amorphous InGaZnO4 (cooled at 3 K/ps), O atom (bonded to 1 Ga and 2 Zn; 3.41 Å from the defect) at interstitial H (charge -1; as H on metal; nearest metals Ga at 1.6 Å, Zn at 2.0 Å, Zn at 2.4 Å, Ga at 3.1 Å and Zn at 3.1 Å)
functional: LAK on r²SCAN geometries
remark: such values missed their lab check; a learned potential made the glass; usually not the lowest form at this charge
quadrupole coupling C_Q of ¹⁷O: -3.74 MHz

amorphous indium gallium zinc oxide with an atomic ratio of In:Ga:Zn = 10:1:1, O atom (bonded to 3 In and 1 Zn at 2.12 to 2.28 Å), quenched structure 3, no defects
functional: DFT (r2SCAN)
remark: such values missed their lab check; a learned potential made the glass
quadrupole coupling C_Q of ¹⁷O: -1.95 MHz
field-gradient asymmetry η: 0.49

amorphous indium gallium zinc oxide with an atomic ratio of In:Ga:Zn = 3:1:2, O atom (bonded to 2 In and 1 Zn at 2.05 to 2.20 Å), quenched structure 2, no defects
functional: HSE06 on r²SCAN geometries
remark: such values missed their lab check; a learned potential made the glass
quadrupole coupling C_Q of ¹⁷O: 3.44 MHz